orthorhombic BFMg2O3 [Pnma], silicon atom occupying a boron lattice site (Si(B)); r²SCAN with HSE06 band edges; no-phonon line energy for hole trapping by the defect in charge state 0 3.53 eV; reorganization energy for hole capture by the q = 0 defect 1.97 eV; mean phonon energy ħω for hole capture at q = 0 78 meV; lower limit on the Huang–Rhys factor for hole capture by a center of charge 0 25.1; classical hole capture barrier (q = 0) 0.31 eV; peak photon energy emitted if hole capture by the 0 charge state is radiative 1.56 eV
gamma-calcium orthogermanate, lithium atom occupying a calcium lattice site (Li(Ca)), 4a site at (0, 0, 0); DD-RSH-CAM (remark: further charges may be stable); zero-phonon line energy E_ZPL for capture of an electron by the defect with charge 0 4.80 eV; relaxation energy E_rel (electron capture, initial charge 0) 1.56 eV; average phonon energy ⟨ħω⟩ for electron trapping at a defect of charge 0 61 meV; lower bound on the HR factor for electron capture at charge 0 25.6; classical barrier for nonradiative electron capture in the 0 charge state 1.70 eV; emission peak energy for radiative electron capture in charge state 0 3.25 eV